[rev-vdW-DF2//r2SCAN+rVV10] a-TiO2 with an OH site density of 4.1 sites/nm², reaction Ru(acac)2(CO)2 → Ru(acac)2(CO)* + CO (Ru(acac)2(CO)2 = bis(acetylacetonato)dicarbonylruthenium), 1.46 nm² cell (remark: not checked against measurements; one patch of a glass that a learned potential made): energy change of reaction from isolated reactants to adsorbed products = -0.08 eV, reaction energy including product desorption, relative to the separated reactants = 0.05 eV, desorption energy E_des of the gas-phase product = 0.14 eV
[r2SCAN+rVV10] a-SiO2 with an OH site density of 4.1 sites/nm², reaction Mo(MeCp)(CO)2(NO) → Mo(MeCp)(CO)(NO)* + CO (Mo(MeCp)(CO)2(NO) = dicarbonyl(methylcyclopentadienyl)(nitrosyl)molybdenum) at a full inhibitor layer of acetic acid (bound by AcOH + OH* → C2H3O2* + H2O; 3.4 per nm²), less one molecule per cell,, 1.45 nm² cell (remark: not checked against measurements; one patch of a glass that a learned potential made; the slab has a lower form): energy change of reaction from isolated reactants to adsorbed products = 1.03 eV, reaction energy including product desorption, relative to the separated reactants = 1.11 eV
[rev-vdW-DF2//r2SCAN+rVV10] bare (111) face of copper, reaction Ru(EtCp)2 → C14H17Ru* + H* (by C-H scission; Ru(EtCp)2 = bis(ethylcyclopentadienyl)ruthenium) at a full inhibitor layer of butanoic acid (bound by nPrCOOH → C4H7O2* + ½ H2; 6.1 per nm²), less one molecule per cell,, 1.48 nm² cell (remark: not checked against measurements; the inhibitors move aside, over an unknown barrier): energy change of reaction from isolated reactants to adsorbed products = 1.66 eV
[HSE06-D3(BJ)//r2SCAN+rVV10] w-CoO(0001) with a bridging OH density of 5.7 × 10¹⁴ cm⁻² (Co native oxide model), reaction O-[C6H11]* + MoCl5 → O-MoCl4* + [C6H11]Cl* at a full inhibitor layer of 3-hexyne (bound by hexyne + H* → C6H11*; 2.8 per nm²), less one molecule per cell,, 1.40 nm² cell (remark: not checked against measurements; other bonds change too): energy change of reaction from isolated reactants to adsorbed products = -2.61 eV
[rev-vdW-DF2//r2SCAN+rVV10] bare (0001) face of ruthenium, reaction [C4H9S]* + TiBr4 → Br* + [C4H9S]TiBr3 at a full inhibitor layer of butanethiol (bound by BuSH → C4H9S* + ½ H2; 5.7 per nm²), 1.57 nm² cell (remark: not checked against measurements): reaction energy including product desorption, relative to the separated reactants = 1.39 eV
[rev-vdW-DF2//r2SCAN+rVV10] amorphous HfO2 with 6.7 OH per nm², reaction O-[C5H10F3Si]* + Hf(NMe2)4 → O-Hf(NMe2)3* + [C5H10F3Si]NMe2 (Hf(NMe2)4 = tetrakis(dimethylamido)hafnium) at a full inhibitor layer of (dimethylamino)dimethyl(3,3,3-trifluoropropyl)silane (bound by SiMe2(C2H4CF3)(NMe2) + H* → SiC5H10F3* + C2H7N; 1.7 per nm²), 1.19 nm² cell (remark: not checked against measurements; one patch of a glass that a learned potential made; other bonds change too): energy change of reaction from isolated reactants to adsorbed products = -0.54 eV, reaction energy including product desorption, relative to the separated reactants = -0.30 eV
[optB88-vdW//r2SCAN+rVV10] amorphous Si3N4 with 4.3 NH2 and 4.3 NH per nm², reaction N-H* + Ni(dmap)2 → N-Ni(dmap)* + Hdmap (Ni(dmap)2 = bis(1-dimethylamino-2-propoxo)nickel), 2.33 nm² cell (remark: not checked against measurements; its edge-sharing tetrahedra may be unusually reactive; one patch of a glass that a learned potential made; the slab has a lower form): reaction energy including product desorption, relative to the separated reactants = 0.72 eV, reaction energy from the separated reactants to the separated products, with the surface annealed = 0.54 eV
[RPBE//r2SCAN+rVV10] bare C54-TiSi2(001), reaction Ru(EtCp)(dmpd) → Ru(EtCp)* + dmpd* (Ru(EtCp)(dmpd) = (2,4-dimethylpentadienyl)(ethylcyclopentadienyl)ruthenium), 1.57 nm² cell (remark: not checked against measurements; the slab has a lower form): energy change of reaction from isolated reactants to adsorbed products = -0.87 eV
[r2SCAN+rVV10] bare (110) face of molybdenum, reaction MoF6 → MoF4* + F* + F* at a full inhibitor layer of pyridine (bound by pyridine → C5H4N* + ½ H2; 4.6 per nm²), 1.54 nm² cell (remark: not checked against measurements; the inhibitors move aside, over an unknown barrier): energy change of reaction from isolated reactants to adsorbed products = -2.66 eV
[optB88-vdW//r2SCAN+rVV10] clean p(2×2)-reconstructed Si0.5Ge0.5(100) surface with asymmetric dimers, reaction Si3H8 → Si2H5* + SiH3*, 1.22 nm² cell (remark: not checked against measurements; one random arrangement of the alloy): energy change of reaction from isolated reactants to adsorbed products = -2.25 eV
[optB88-vdW//r2SCAN+rVV10] Cu2O(100) with 5.6 bridging OH per nm² (a model of copper's native oxide), carrying the product of O-H* + Mo(NMe2)4 → O-Mo(NMe2)3* + HNMe2, reaction Mo(NMe2)3* + H2 → MoH(NMe2)2* + HNMe2, 1.43 nm² cell (remark: not checked against measurements; a structure isn't fully relaxed): reaction energy including product desorption, relative to the separated reactants = 0.99 eV, desorption energy E_des of the gas-phase product = 0.94 eV
[rev-vdW-DF2//r2SCAN+rVV10] (2×1)-O/W(110) with 1/2 ML of O at 3-fold sites, reaction MoCl5 → MoCl4* + Cl*, 1.13 nm² cell (remark: not checked against measurements): energy change of reaction from isolated reactants to adsorbed products = -3.19 eV
[optB88-vdW//r2SCAN+rVV10] fully OH-covered 4H-SiC(0001) with one OH on each top Si site, reaction Ru(PhEt)(Et-chd) → Ru(PhEt)* + Et-chd (with further changes of bonds; Ru(PhEt)(Et-chd) = (1-ethyl-1,4-cyclohexadiene)(ethylbenzene)ruthenium), 0.98 nm² cell (remark: not checked against measurements; on the hexagonally stacked one of this polytype's two terraces): reaction energy from the separated reactants to the separated products, with the surface annealed = 1.34 eV
[rev-vdW-DF2//r2SCAN+rVV10] a-Al2O3 with an OH site density of 7.2 sites/nm², reaction [C6H6N]* + WOCl4 → Cl* + [C6H6N]WOCl3 at a full inhibitor layer of aniline (bound by aniline + OH* → C6H6N* + H2O; 4.5 per nm²), less one molecule per cell,, 1.11 nm² cell (remark: not checked against measurements; one patch of a glass that a learned potential made; the slab has a lower form): reaction energy including product desorption, relative to the separated reactants = -0.41 eV
[rev-vdW-DF2//r2SCAN+rVV10] clean (100) surface of TiN, reaction Mo(CO)6 → Mo(CO)5* + CO* at a full inhibitor layer of 1,3-dimethylimidazol-2-ylidene (bound by IMe → C5H7N2* + ½ H2; 3.4 per nm²), 1.78 nm² cell (remark: not checked against measurements; a product has no bond to the surface, and might desorb; its electronic state is in doubt): energy change of reaction from isolated reactants to adsorbed products = -0.54 eV
[rev-vdW-DF2//r2SCAN+rVV10] amorphous MoO3 surface bearing 4.1 OH groups per square nanometer, a model of the native oxide on Mo metal, reaction [C5H4N]H* + MoO2Cl2 → [C5H4N]MoO2Cl* + HCl at a full inhibitor layer of pyridine (bound by pyridine → C5H4N* + H*; 2.0 per nm²), 1.46 nm² cell (remark: not checked against measurements; a structure isn't fully relaxed; one patch of a glass that a learned potential made): reaction energy including product desorption, relative to the separated reactants = -0.56 eV
[rev-vdW-DF2//r2SCAN+rVV10] clean (110) surface of RuO2, reaction Hf(NMe2)4 → Hf(NMe2)3* + NMe2* (Hf(NMe2)4 = tetrakis(dimethylamido)hafnium), 1.18 nm² cell (remark: not checked against measurements; its electronic state is in doubt; r2SCAN+rVV10's magnetism here may be an artefact): ΔEr for forming the adsorbed products from the non-interacting reactants, with the surface annealed = -5.83 eV
[optB88-vdW//r2SCAN+rVV10] Si(100)-(2×1) surface with one NH2 and one H per dimer and all NH2 groups aligned on one side of the row, reaction [C4H9S]* + Ru(tmm)(CO)3 → [C4H9S]Ru(tmm)(CO)2* + CO (Ru(tmm)(CO)3 = tricarbonyl(trimethylenemethane)ruthenium) at a full inhibitor layer of butanethiol (bound by BuSH + NH2* → C4H9S* + NH3; 3.4 per nm²), less one molecule per cell,, 1.18 nm² cell (remark: not checked against measurements): energy change of reaction from isolated reactants to adsorbed products = 0.64 eV
[r2SCAN+rVV10] a-Ta2O5 with an OH site density of 4.7 sites/nm², reaction Ru(cymene)(chd) → Ru(cymene)* + chd (Ru(cymene)(chd) = (1,3-cyclohexadiene)(p-cymene)ruthenium), 1.27 nm² cell (remark: not checked against measurements; one patch of a glass that a learned potential made; the slab has a lower form): energy change of reaction from isolated reactants to adsorbed products = 0.89 eV, reaction energy including product desorption, relative to the separated reactants = 1.71 eV, desorption energy E_des of the gas-phase product = 0.82 eV
[rev-vdW-DF2//r2SCAN+rVV10] clean NiSi(010) (Pnma setting, b the shortest axis), reaction [C4H9S]* + Ru(tmm)(CO)3 → [C4H9S]Ru(tmm)(CO)2* + CO (Ru(tmm)(CO)3 = tricarbonyl(trimethylenemethane)ruthenium) at a full inhibitor layer of butanethiol (bound by BuSH → C4H9S* + H*; 4.4 per nm²), less one molecule per cell,, 1.13 nm² cell (remark: not checked against measurements; a spectator ligand has slipped on or left its metal; other bonds change too; the reference layer relaxed to a lower form; the slab has a lower form): energy change of reaction from isolated reactants to adsorbed products = 1.30 eV, reaction energy including product desorption, relative to the separated reactants = 2.92 eV
[optB88-vdW//r2SCAN+rVV10] bare cubic TaN(100), distorted, reaction [C4H9O3P]H* + HfCl4 → [C4H9O3P]HfCl3* + HCl at a full inhibitor layer of butylphosphonic acid (bound by BuPO3H2 → PC4H10O3* + ½ H2; 5.2 per nm²), less one molecule per cell,, 1.54 nm² cell (remark: not checked against measurements; its electronic state is in doubt; the ideal slab's distortion is peculiar to this cell; the reference layer relaxed to a lower form): reaction energy including product desorption, relative to the separated reactants = 0.52 eV
[rev-vdW-DF2//r2SCAN+rVV10] bare tetragonal W2N(001), β-Mo2N-type, reaction Ru(EtCp)2 → C14H17Ru* + H* (by C-H scission, with the H going to the surface's N; Ru(EtCp)2 = bis(ethylcyclopentadienyl)ruthenium), 1.46 nm² cell (remark: not checked against measurements; its electronic state is in doubt; the slab has a lower form): energy change of reaction from isolated reactants to adsorbed products = -2.50 eV
[r2SCAN+rVV10] a-InGaZnO4 with an OH site density of 6.9 sites/nm², reaction O-H* + Hf(OtBu)4 → O-Hf(OtBu)3* + tBuOH (Hf(OtBu)4 = tetrakis(tert-butoxo)hafnium), 2.33 nm² cell (remark: not checked against measurements; one patch of a glass that a learned potential made; the slab has a lower form): energy change of reaction from isolated reactants to adsorbed products = -2.56 eV, reaction energy including product desorption, relative to the separated reactants = -2.00 eV, desorption energy E_des of the gas-phase product = 0.56 eV
[optB88-vdW//r2SCAN+rVV10] amorphous Si2N2O surface terminated with 1.7 NH2, 3.4 OH and 3.4 NH groups per nm², reaction O-[C3H9Si]* + Ru(EtCp)2 → O-Ru(EtCp)* + [C3H9Si]EtCp (Ru(EtCp)2 = bis(ethylcyclopentadienyl)ruthenium) at a full inhibitor layer of (dimethylamino)trimethylsilane (bound by SiMe3(NMe2) + H* → SiC3H9* + C2H7N; 2.5 per nm²), less one molecule per cell,, 1.18 nm² cell (remark: not checked against measurements; its edge-sharing tetrahedra may be unusually reactive; one patch of a glass that a learned potential made; the slab has a lower form): energy change of reaction from isolated reactants to adsorbed products = 2.64 eV, reaction energy including product desorption, relative to the separated reactants = 3.29 eV